Simulation summary

Rh2Zn5Ga (space group Pbam) by r2SCAN => partial DOS of Rh 4d states at E$_F$ per eV and Rh atom 0.59, partial DOS of Zn 3d states at E$_F$ per eV and Zn atom 0.012, partial DOS of Ga 4s states at E$_F$ per eV and Ga atom 0.062, partial DOS of Ga 4p states at E$_F$ per eV and Ga atom 0.42
monoclinic Co3 Ni2 Ta2 (space group C2/m) by r2SCAN => partial DOS of Ta 5d states at E$_F$ per eV and Ta atom 0.43, partial DOS of Co 3d states at E$_F$ per eV and Co atom 0.69, partial DOS of Ni 3d states at E$_F$ per eV and Ni atom 0.41
monoclinic La6 S3 Se2 Te1 (space group C2/m) by r2SCAN+rVV10 => partial DOS of La 5d states at E$_F$ per eV and La atom 0.63, partial DOS of La 4f states at E$_F$ per eV and La atom 0.15, partial DOS of Te 5s states at E$_F$ per eV and Te atom 0.002, partial DOS of Te 5p states at E$_F$ per eV and Te atom 0.064, partial DOS of Se 4p states at E$_F$ per eV and Se atom 0.053, partial DOS of S 3p states at E$_F$ per eV and S atom 0.040
Sr3CuAu3 (space group C2/m) by r2SCAN => partial DOS of Sr 4d states at E$_F$ per eV and Sr atom 0.64, partial DOS of Cu 3d states at E$_F$ per eV and Cu atom 0.070, partial DOS of Au 5d states at E$_F$ per eV and Au atom 0.049
orthorhombic Al1 Cu1 Hf1 (space group Imm2) by r2SCAN => partial DOS of Hf 5d states at E$_F$ per eV and Hf atom 0.97, partial DOS of Cu 3d states at E$_F$ per eV and Cu atom 0.12, partial DOS of Al 3p states at E$_F$ per eV and Al atom 0.22
rhombohedral calcium subnitride (space group R$\bar{3}$m) by r2SCAN+rVV10 => partial DOS of Ca 3d states at E$_F$ per eV and Ca atom 0.18, partial DOS of N 2p states at E$_F$ per eV and N atom 0.099
monoclinic ordered Y$_3$PTe$_{1.5}$S$_{0.5}$ (space group C2/m) by r2SCAN+rVV10 => partial DOS of Y 4d states at E$_F$ per eV and Y atom 0.61, partial DOS of P 3p states at E$_F$ per eV and P atom 0.069, partial DOS of Te 5s states at E$_F$ per eV and Te atom 0.005, partial DOS of Te 5p states at E$_F$ per eV and Te atom 0.087, partial DOS of S 3p states at E$_F$ per eV and S atom 0.043
orthorhombic Au3 Cu4 Zn4 (space group Immm) by r2SCAN => partial DOS of Cu 3d states at E$_F$ per eV and Cu atom 0.070, partial DOS of Au 5d states at E$_F$ per eV and Au atom 0.078, partial DOS of Zn 3d states at E$_F$ per eV and Zn atom 0.006
orthorhombic Rh2 W1 (space group Pnma) by r2SCAN => partial DOS of W 5d states at E$_F$ per eV and W atom 0.45, partial DOS of Rh 4d states at E$_F$ per eV and Rh atom 0.42
tetragonal Au2 Rh1 Sc1 (space group I4/mmm) by r2SCAN => partial DOS of Sc 3d states at E$_F$ per eV and Sc atom 0.38, partial DOS of Rh 4d states at E$_F$ per eV and Rh atom 0.33, partial DOS of Au 5d states at E$_F$ per eV and Au atom 0.038
La3CoGa3 (space group C2/m) by r2SCAN => partial DOS of La 5d states at E$_F$ per eV and La atom 0.67, partial DOS of La 4f states at E$_F$ per eV and La atom 0.074, partial DOS of Co 3d states at E$_F$ per eV and Co atom 0.42, partial DOS of Ga 4s states at E$_F$ per eV and Ga atom 0.023, partial DOS of Ga 4p states at E$_F$ per eV and Ga atom 0.35
tetragonal Cu2 Ta1 Zn1 (space group P4mm) by r2SCAN => partial DOS of Ta 5d states at E$_F$ per eV and Ta atom 1.08, partial DOS of Cu 3d states at E$_F$ per eV and Cu atom 0.13, partial DOS of Zn 3d states at E$_F$ per eV and Zn atom 0.019
tetragonal Ga1 Nb1 Ni1 Ru1 (space group I$\bar{4}$m2) by r2SCAN => partial DOS of Nb 4d states at E$_F$ per eV and Nb atom 0.27, partial DOS of Ni 3d states at E$_F$ per eV and Ni atom 0.25, partial DOS of Ru 4d states at E$_F$ per eV and Ru atom 0.10, partial DOS of Ga 4s states at E$_F$ per eV and Ga atom 0.002, partial DOS of Ga 4p states at E$_F$ per eV and Ga atom 0.088
orthorhombic La2 P1 Pd2 Pt6 (space group Amm2) by r2SCAN => partial DOS of La 5d states at E$_F$ per eV and La atom 0.27, partial DOS of La 4f states at E$_F$ per eV and La atom 0.044, partial DOS of Pd 4d states at E$_F$ per eV and Pd atom 0.33, partial DOS of Pt 5d states at E$_F$ per eV and Pt atom 0.35, partial DOS of P 3p states at E$_F$ per eV and P atom 0.30
monoclinic C2 Cl10 Sc7 (space group C2/m) by r2SCAN => partial DOS of Sc 3d states at E$_F$ per eV and Sc atom 0.56, partial DOS of C 2p states at E$_F$ per eV and C atom 0.026, partial DOS of Cl 3p states at E$_F$ per eV and Cl atom 0.023
orthorhombic As2 Cr1 Rb2 (space group Ibam) by r2SCAN+rVV10 => partial DOS of Cr 3d states at E$_F$ per eV and Cr atom 0.95, partial DOS of As 4s states at E$_F$ per eV and As atom 0.006, partial DOS of As 4p states at E$_F$ per eV and As atom 1.10
tetragonal Al2 Ga9 Zn1 (space group P4/mmm) by r2SCAN => partial DOS of Zn 3d states at E$_F$ per eV and Zn atom 0.013, partial DOS of Ga 4s states at E$_F$ per eV and Ga atom 0.11, partial DOS of Ga 4p states at E$_F$ per eV and Ga atom 0.29, partial DOS of Al 3p states at E$_F$ per eV and Al atom 0.28
monoclinic Ag3 Br7 Ir1 (space group Cm) by r2SCAN+rVV10 => partial DOS of Ag 4d states at E$_F$ per eV and Ag atom 0.26, partial DOS of Ir 5d states at E$_F$ per eV and Ir atom 0.52, partial DOS of Br 4p states at E$_F$ per eV and Br atom 0.30
tetragonal Au2 Ho1 Si2 (space group I4/mmm) by r2SCAN => partial DOS of Ho 5d states at E$_F$ per eV and Ho atom 0.37, partial DOS of Au 5d states at E$_F$ per eV and Au atom 0.073, partial DOS of Si 3p states at E$_F$ per eV and Si atom 0.21
Ca2MgAg4Al3 (space group P-4m2) by r2SCAN => partial DOS of Ca 3d states at E$_F$ per eV and Ca atom 0.52, partial DOS of Ag 4d states at E$_F$ per eV and Ag atom 0.063, partial DOS of Al 3p states at E$_F$ per eV and Al atom 0.77
Sb3TeSe6 (space group P21/m) by r2SCAN+rVV10 => partial DOS of Sb 5s states at E$_F$ per eV and Sb atom 0.003, partial DOS of Sb 5p states at E$_F$ per eV and Sb atom 0.068, partial DOS of Te 5s states at E$_F$ per eV and Te atom 0.013, partial DOS of Te 5p states at E$_F$ per eV and Te atom 0.26, partial DOS of Se 4p states at E$_F$ per eV and Se atom 0.047
monoclinic B1 Ga2 Pd8 (space group C2/m) by r2SCAN => partial DOS of Pd 4d states at E$_F$ per eV and Pd atom 0.27, partial DOS of Ga 4s states at E$_F$ per eV and Ga atom 0.090, partial DOS of Ga 4p states at E$_F$ per eV and Ga atom 0.32, partial DOS of B 2p states at E$_F$ per eV and B atom 0.31
monoclinic ordered Pa$_3$PTe$_{1.5}$S$_{0.5}$ (space group C2/m) by r2SCAN+rVV10 => partial DOS of Pa 6d states at E$_F$ per eV and Pa atom 0.59, partial DOS of Pa 5f states at E$_F$ per eV and Pa atom 2.51, partial DOS of P 3p states at E$_F$ per eV and P atom 0.033, partial DOS of Te 5s states at E$_F$ per eV and Te atom 0.005, partial DOS of Te 5p states at E$_F$ per eV and Te atom 0.021, partial DOS of S 3p states at E$_F$ per eV and S atom 0.026
monoclinic O12 Rh2 Y5 (space group C2/m) by r2SCAN => partial DOS of Y 4d states at E$_F$ per eV and Y atom 0.035, partial DOS of Rh 4d states at E$_F$ per eV and Rh atom 1.28, partial DOS of O 2p states at E$_F$ per eV and O atom 0.16